DFT results

Ga₂AsSb (P4̄m2, no. 115), under 1 GPa / WC / density of states within about 0.2 eV of the Fermi energy 0.395 states/eV per atom
Re₄S₂SeTe₅ (P3m1, no. 156) / rev-vdW-DF2 / atomic volume 21.9 Å³/atom